First-principles data

Compound, Space group, Theory, Remark, Ti2WCr3–Ti2MoCr3 mixing energy (P4/mmm endmembers as reference) [meV/atom]
Cr6WMoTi4, "I4/mmm, tetragonal", rev-vdW-DF2, doubtful: it includes the strain energy of another functional's geometry, -7.753